First-principles data

With ωB97M-V/SMD//B3LYP-D4, we obtain for INT2 for Al–N cleavage by H3PO4 in the AlN cluster model AlCl2(H2O)-NH2 in aqueous solution (3 further explicit waters, etchant at 1 mol/L, a path on which the metal first binds the new group; at this point: with the bond whole and a new group other than water on the metal) a Wiberg bond order between the central Al and the leaving N of 0.35, an IAO atomic charge at the Al centre of 1.22 e and a charge of the departing N atom in the intrinsic atomic orbital basis of -0.81 e. Calculations on the reaction intermediate for aqueous-phase cleavage of Al-N in AlCl2(H2O)-NHAl(OH)2(H2O) by HF together with H3O⁺, as a cluster model of AlN (3 further explicit waters, etchant at 1 mol/L, its parts already together, a path on which the metal first binds the new group; at this point: with the bond whole and a new group other than water on the metal) with ωB97M-V/SMD//B3LYP-D4 yield a Wiberg bond order between the central Al and the leaving N of 0.45, an IAO atomic charge at the Al centre of 1.23 e, a charge of the departing N atom in the intrinsic atomic orbital basis of -1.02 e and a Wiberg bond order of the new Al–F bond of 0.40.